First-principles data

When the etch step *GaCl2 + Cl2(g) → *GaCl2-Cl + Cl (on 1 As), where Cl is shared with Ga (Cl2 splitting its Cl-Cl bond; once the site has reacted with 2 Cl2) on clean GaAs(110) surface (1.35 nm² cell) is calculated with r2SCAN+rVV10, the length of the newly formed Ga–Cl bond in the product is 2.35 Å.